Simulation summary

Within a mean-field microkinetic model on RPBE//rev-vdW-DF2 (worse than guessing on published processes), thermal ALD of HfSi on Si-terminated HfSi(210) (axes b < c < a) from Hf(N(CH3)2)3Cp, then SiH3Cl (doses: 10 Pa for 2 s then 100 Pa for 10 s, with 5 s purges) (remark: this model missed its lab check; the model has no sink for the precursor's carbon, so any that stays limits growth; no growth of HfSi; that may be false, as this functional puts deposition too far uphill) is found to have a net Hf growth per cycle at 100 °C of 0.00 atoms/nm², a net Si growth per cycle at 100 °C of 0.00 atoms/nm², a net Hf growth per cycle at 200 °C of 0.00 atoms/nm², a net Si growth per cycle at 200 °C of 0.00 atoms/nm², a net Hf growth per cycle at 300 °C of 0.00 atoms/nm² and a net Si growth per cycle at 300 °C of 0.00 atoms/nm².